{"formula": "monoclinic TaRhPt4", "sg": "C2/m", "xc": "DFT-r2SCAN", "reflectance at a wavelength of 450 nm [%]": 60, "reflectance at a wavelength of 550 nm [%]": 58, "reflectance at a wavelength of 633 nm [%]": 61, "reflectance at a wavelength of 650 nm [%]": 62}
{"formula": "monoclinic RbOsV2O8", "sg": "C2/m", "xc": "DFT-r2SCAN", "mean atoms-in-molecules (AIM) charge on Rb [e]": 0.91, "mean atoms-in-molecules (AIM) charge on Os [e]": 2.54, "mean atoms-in-molecules (AIM) charge on V [e]": 2.25, "mean atoms-in-molecules (AIM) charge on O [e]": -1.00}
{"formula": "Mo2Pt9Zn", "sg": "P4/mmm", "xc": "DFT-r2SCAN", "⟨V_Bader⟩(Mo) [Å3]": 12.3, "⟨V_Bader⟩(Pt) [Å3]": 16.3, "⟨V_Bader⟩(Zn) [Å3]": 10.2}
{"formula": "hexagonal Zr4C2SbTe", "sg": "P-6m2", "xc": "DFT-r2SCAN", "reflectance dip wavelength [nm]": 420, "reflectivity at the dip wavelength [%]": 37}
{"formula": "monoclinic FrAlS3", "sg": "P2_1/c", "xc": "r2SCAN+rVV10", "aluminum 3p occupation number per atom": 1.6, "sulfur 3p occupation number per atom": 4.7, "centre of gravity of the occupied S 3p states with respect to the top of the valence band [eV]": -2.45}
{"formula": "orthorhombic BaCu2GeS4", "sg": "I222", "xc": "DFT-r2SCAN", "mean atoms-in-molecules (AIM) charge on Ba [e]": 1.54, "mean atoms-in-molecules (AIM) charge on Cu [e]": 0.43, "mean atoms-in-molecules (AIM) charge on Ge [e]": 1.41, "mean atoms-in-molecules (AIM) charge on S [e]": -0.95}
{"formula": "orthorhombic Sr4Pd5PtP6", "sg": "Immm", "xc": "DFT-r2SCAN", "theoretical VBM–CBM gap [eV]": 0.00}
{"formula": "tetragonal barium lead oxide", "xc": "DFT-r2SCAN", "hole effective mass in the ab plane [m₀]": 1.3, "hole effective mass along the c axis [m₀]": 0.45}
{"formula": "Sr2AgSn3", "sg": "Fmmm", "xc": "DFT-r2SCAN", "absorptive part ε_2 of the interband dielectric function averaged from 800 to 2500 nm": 16}
{"formula": "MgPd2As", "sg": "Cmcm", "xc": "DFT-r2SCAN", "400–700 nm absorption cross section per volume of a sphere in water in the small-particle limit [μm²/μm³]": 21, "700–1350 nm absorption cross section per volume of a sphere in water in the small-particle limit [μm²/μm³]": 6.2}
{"formula": "monoclinic Sr2Ga2Ge", "sg": "C2/m", "xc": "DFT-r2SCAN", "mean atomic volume [Å³ per atom]": 27.1}
{"formula": "cubic YPt4Zn", "sg": "F-43m", "xc": "DFT-r2SCAN", "reflectance dip wavelength [nm]": 740, "reflectivity at the dip wavelength [%]": 48}